- hexagonal Cu₂SSe (space group P6̄m2, hexagonal), pressurized to 6 GPa: DFT-PBE cell parameter a 3.854 Å, c 16.57 Å, calculated density 5.565 g/cm³, average distance from each atom to its closest neighbor 2.265 Å, d_min(Cu–first shell) 2.225 Å, maximum first-shell bond length around copper 2.415 Å
- tetragonal potassium cobalt trifluoride (space group P4/mmm, tetragonal), +1.6% [110] uniaxial strain, lateral dimensions fixed: DFT-PBEsol net magnetic moment μ 0.00 μB/atom
- cubic disodium tungstate (space group Fd3̄m, cubic), -4.5% uniaxial deformation along [111]: DFT (LDA) m_e* 0.52 m_0
- tetragonal BaCo₂P₂ (space group I4/mmm, tetragonal): PET-OMat-S (machine-learned potential) atomic volume 18.0 A^3/atom
- cubic LaSnAlTiO₆ (space group F4̄3m, cubic): MACE-MPA-0 (machine-learned potential) ΔE_f -2.89 eV per atom
- monoclinic BiPO₅ (space group Cc, monoclinic): MACE-MPA-0 (machine-learned potential) atomic volume 14.6 A^3/atom
- In4AlP5 (space group R3m), -2% biaxial strain in the (0001) plane: DFT-PBE atomic volume 24.5 A^3/atom
- tetragonal TiNbN₂ (space group P4/mmm, tetragonal), lattice fixed to that of ZrNbN₂: RPBE computed VBM–CBM gap 0.00 eV
- orthorhombic CoNiSn₂ (space group Pmm2, orthorhombic), +2.4% uniaxial deformation along [100]: DFT-PBEsol density of electronic states g(E) within roughly 0.2 eV on either side of the Fermi level 0.656 states/eV per atom, average band velocity magnitude at E_F 2.739 10⁵ m/s, spin polarization near E_F -53.50 %, largest local magnetic moment (spin contribution) 0.413 μB
- hexagonal dinickel germanide (space group P6₃/mmc, hexagonal), pressurized to 20 GPa: DFT (LDA) density of electronic states g(E) within roughly 0.2 eV on either side of the Fermi level 0.566 states/eV per atom
- orthorhombic AlB₅N₆ (space group Amm2, orthorhombic), pressurized to 1.5 GPa: rev-vdW-DF2 computed minimum vertical band gap 2.795 eV
- tetragonal ThNi₂P₂ (space group P4/nmm, tetragonal): DFT-PBEsol computed VBM–CBM gap 0.00 eV
- Zn5S3Te2 (space group C2), +1% uniaxial strain along [010]: PBE+D3(BJ) computed VBM–CBM gap 1.52 eV
- rhombohedral ScAl₂InO₆ (space group R3, rhombohedral): rSCAN (remark: doubtful) hole effective mass (harmonic mean over directions) 4.197 m_0
- trigonal InGa₃Se₃S (space group P3m1, trigonal), pressurized to 6 GPa: r2SCAN+D3(BJ) cell parameter a 3.662 Å, c 15.08 Å, calculated density 5.621 g/cm³, average distance from each atom to its closest neighbor 2.419 Å, maximum first-shell bond length around indium 2.552 Å, volumetric strain -12.07 %
- FePt (space group R-3m), spins alternating (10-11) planes: DFT-PBEsol calculated density 15.57 g/cm³, average distance from each atom to its closest neighbor 2.635 Å; vs measured: FePt (tetraferroplatinum, tetragonal, P4/mmm): density 15.16 g/cm³
- Cd3S2Se (space group Cm): SCAN (remark: doubtful: it includes the strain energy of another functional's geometry) ΔE_f -0.74 eV per atom
- orthorhombic PZO (space group Pnma, orthorhombic): DFT-PBEsol cell parameter a 5.828 Å, b 8.219 Å, c 5.809 Å, calculated density 8.270 g/cm³, average distance from each atom to its closest neighbor 2.184 Å; vs measured: PbZrO3 (Pbam): density 8.3 g/cm³
- cubic TiGeO₄ (space group F4̄3m, cubic), pressurized to 4.5 GPa: DFT (r2SCAN) (remark: without LO-TO splitting) top zone-centre optical mode 1105 cm⁻¹
- tetragonal MgGaAlSe₄ (space group I4̄, tetragonal): SevenNet-0 (machine-learned potential) minimum optical phonon frequency ω_min at the Γ point (imaginary modes negative) 77.24 cm⁻¹
- trigonal lanthanum yttrium oxide (space group P3̄m1, trigonal), ε_biax = -0.5% in the (101̄0) plane: DFT (r2SCAN) strain energy 0.226 meV atom⁻¹, mean in-plane stress (negative in compression) -0.488 GPa
- hexagonal LaAuAl (space group P6₃/mmc, hexagonal): SevenNet-l3i5 (machine-learned potential) bulk modulus K 61 GPa
- ZrPtSe2Te2 (space group P2/m): PBE+D3(BJ) cell parameter a 6.077 Å, b 3.796 Å, c 6.716 Å, calculated density 7.906 g/cm³, average distance from each atom to its closest neighbor 2.656 Å, ∠(a, c) of the conventional cell 108.5 °
- orthorhombic GeSi₂O₆ (space group C222, orthorhombic), ε_biax = -1.5% in the (001) plane: HSE06@PBE computed VBM–CBM gap 6.41 eV